Calculated properties

reaction Ta((CH3)3CNH)(NH2)* → Ta((CH3)3CN)(NH2)* + H* on N-terminated ε-TaN(10-11)
functional: RPBE//rev-vdW-DF2
remark: the barrier may be too low, as DFT didn't follow the whole path
activation barrier from the adsorbed reactant: 0.58 eV